Computed values

1. K<sub>2</sub>CdSnO<sub>4</sub> (C2): DFT-r2SCAN net moment 0.0 μB/atom
2. Hf<sub>2</sub>Fe<sub>7</sub> (C2/m): r²SCAN, with independent particles film's extinction coefficient k at 248 nm 2.56, film's refractive index n at 248 nm 1.82
3. CuAu-ordered InAlAs2 (P-4m2): HSE06+D3 theoretical least direct gap 1.74 eV, theoretical band gap with spin-orbit coupling 1.62 eV, density 4.94 g/cm³, energy above competing phases 13 meV/atom
4. Ga2SnTe (I-42d): Boltzmann equation in r²SCAN+rVV10 share of the lattice thermal conductivity that is tunnelling between modes at 300 K by the Boltzmann equation in r2SCAN 2.00 %, ratio of the best direction's lattice thermal conductivity to the worst's at 300 K by the Boltzmann equation in r2SCAN 1.15, lattice thermal conductivity in its worst direction at 300 K by the Boltzmann equation in r2SCAN 8.45 W/(m K), mean width of the phonons, as a share of their frequency, at 300 K by the Boltzmann equation in r2SCAN 1.20 %, mean lattice thermal conductivity at 300 K by the Boltzmann equation in r2SCAN 9.29 W/(m K)
5. CaZr5O11 (Cmcm): DFT-r2SCAN shear modulus 58 GPa, Young's modulus 154 GPa
6. ErCuSe<sub>2</sub> (P3m1): r²SCANh (remark: 4f levels left out) theoretical band gap 2.0 eV
7. LaPtAg (Cmcm): DFT-r2SCAN volume 23 Å³/atom
8. Ca<sub>3</sub>YSe<sub>4</sub> (Cmmm): r²SCAN+rVV10, from the optical spectrum plasma energy of the free electrons 3.39 eV